wurtzite GaAs [P6_3mc, No. 186] by HSEsol => theoretical direct band gap 1.188 eV; vs experiment: GaAs (sphalerite, F-43m): band gap = 1.43 eV (at Γ)
tetragonal ordered Hf0.25Zr0.75S2 [P-4m2, No. 115], at 6 GPa by HSE06@PBE => theoretical direct band gap 1.813 eV